Simulation summary

DFT-r2SCAN predicts that YCo4Sn2Ge4 (I-42m) has an a-axis length of 6.541 Å, a cell length c of 8.351 Å, a crystal density of 7.925 g/cm³, a mean nearest-neighbour distance of 2.398 Å and a minimum atomic pair distance r_min of 2.278 Å. DFT-r2SCAN predicts that BaIrPtO6 (P312) has an a-axis length of 5.287 Å, a cell length c of 5.731 Å, a crystal density of 7.428 g/cm³, a mean nearest-neighbour distance of 2.040 Å and an average distance d_avg from O to the 2 nearest atoms of 1.981 Å. DFT-r2SCAN gives Ba_La (12-fold site) in La5Cu2Bi (I4/mcm) (1 in 20) (remark: doubtful: the cells may differ in a second way, such as a distortion that only some of them made, so their differences needn't come from the stated change) a density of states N(E) averaged over approximately E_F ± 0.4 eV of 1.047 states/eV per atom. OFR2 predicts that Bi_V in vanadium aluminum carbide MAX phase (P63/mmc) (1 in 16) has a density of states N(E) averaged over approximately E_F ± 0.4 eV of 0.607 states/eV per atom. DFT (LDA) predicts that the (11-20) facet of CsRbO (R3m) (6.2 Å film) has a calculated band gap E_g of 0.62 eV. SCAN predicts that the (0001) surface of hexagonal YH3O3 (P63/m) (7.0 Å film) (remark: doubtful: it includes the strain energy of another functional's geometry) has a surface energy per unit area of 0.71 J/m2. DFT-r2SCAN predicts that the (110) facet of Ni2GaSi (P4/mmm) (3.9 Å film) has a workfunction of 4.91 eV. HSE12s predicts that the (101) facet of ScTi4Rh5 (P4/mmm) (11.7 Å film) has a workfunction of 3.60 eV. DFT-HSE06 gives TiIr3 (P63/mmc) (remark: doubtful: it includes the strain energy of another functional's geometry) a ΔH_f of -0.80 eV/atom. DFT-PBEsol predicts that As_Se (site 2 of 2) in Zn6SSe2Te3 (Cm) (1 in 4) (remark: doubtful: it relaxed to a cell whose proportions differ from the given one's by over 8%) has a calculated max. energy gap near E_F of 0.530 eV and a calculated occupied-unoccupied gap of 0.000 eV. DFT-r2SCAN predicts that the (010) surface of SrRh2B2 (Fddd) (9.3 Å film) has a mean nearest-neighbour distance of 2.213 Å, a separation of the film's two opposite outermost atomic planes of 7.904 Å and a minimum atomic pair distance r_min of 1.971 Å. HISS predicts that Li_Mg (site 1 of 2) in Mg3VO4 (Cmmm) (1 in 12) (remark: doubtful) has a calculated max. energy gap near E_F of 1.195 eV.